First-principles data

formula & symmetry & system & theory & remark & result \\
\hline
Mg$_{2}$HgO$_{3}$ & No. 15 & - & r2SCAN meta-GGA & - & mean Hg-site bond distance (CN = 6) 2.382 Å \\
LiTlBr$_{2}$ & No. 63 & - & r2SCAN meta-GGA & without LO-TO splitting & ω$_{max}$(Γ) 341 cm-1 \\
Li2CaOS & P4/mmm & - & HSE06 hybrid DFT & - & computed minimum vertical band gap 4.295 eV \\
ZnMoN$_{2}$ & No. 186 & (10-10) plane strained biaxially by +3%, remaining dimensions unchanged & HSE06 hybrid DFT & - & energy relative to the unstrained structure 37.16 meV atom⁻¹; average in-plane normal stress (+ tensile, − compressive) 17.67 GPa \\
CsRbAgSb & No. 40 & -1.5% (001) biaxial strain & DFT (PBEsol) & - & volume 37.6 Å³/atom \\
TiZrTaS$_{6}$ & No. 156 & - & DFT-LDA & - & DOS near E$_{F}$ (about ±0.2 eV) 0.346 states/eV per atom \\
Na3AuO & Pm-3m & +3% biaxial strain in the (001) plane & PBEsol on HSE06 bands+SOC & doubtful & directionally averaged electron mobility at 300 K 117.0 cm² V⁻¹ s⁻¹; electron mobility μ$_{n}$ (avg. in strained plane, T = 300 K) 125.4 cm² V⁻¹ s⁻¹; μ$_{e}$,⊥(300 K) along the strain-plane normal 100.0 cm² V⁻¹ s⁻¹ \\
MnNi$_{7}$ & No. 225 & -0.75% (001) biaxial strain & DFT (PBEsol) & - & computed bandgap energy 0.00 eV \\
Cs4GaBr5 & I4 & - & TASK & - & effective mass of electrons 1.07 m_e \\
CsLiSe & No. 129 & - & PET-OMat-S+D3(BJ) (machine-learned potential) & - & C$_{44}$ 13.55 GPa; Poisson's ratio from the Hill-averaged bulk and shear moduli 0.230; v$_{L}$ (polycrystal) 3.051 km/s; transverse wave speed c$_{T}$ in a polycrystalline solid 1.807 km/s; Debye temperature (elastic) 196.3 K \\
Ta$_{3}$Ru & No. 123 & - & rev-vdW-DF2 & - & DOS near E$_{F}$ (about ±0.2 eV) 0.440 states/eV per atom; mean Fermi velocity ⟨v$_{F}$⟩ 5.555 10⁵ m/s \\
LaAuS$_{2}$ & No. 58 & - & LDA+SOC & doubtful: it includes the strain energy of another functional's geometry & formation energy from the elements -1.41 eV per atom \\